Computed values

crystal	symmetry	method	shear modulus [GPa]	Young's modulus [GPa]
Al35SiAs36	P-3m1	r²SCAN	44	115
Ho3SnSe2	Immm	r²SCAN+rVV10	47	118
CaNdTe2	P4/mmm	r²SCAN+rVV10	30	77
FeCo14Ga	Cmmm	r²SCAN	101	258
Mg7NiO8	P4/mmm	r²SCAN	131	313
Ba4PdO6	R-3c	r²SCAN	40	103
SmCuPb	P6_3mc	r²SCAN	48	119
ScZrGe4	Amm2	r²SCAN	73	176
Cu3SbSe3	Pnma	r²SCAN	22	58
Zr3NiGa3	C2/m	r²SCAN	71	181
Ag2GaAlO4	P-3m1	r²SCAN+rVV10	54	147
Li2CuAs	P63/mmc	r²SCAN	42	100
NdCoGaH	P4/nmm	r²SCAN	44	110
CeCoSb2	P4/nmm	r²SCAN	44	102
Fe8(AsO4)(PO4)7	P1	r²SCAN+U	13	24
Co2(AsO4)(OH)	Pnnm	r²SCAN+U	36	96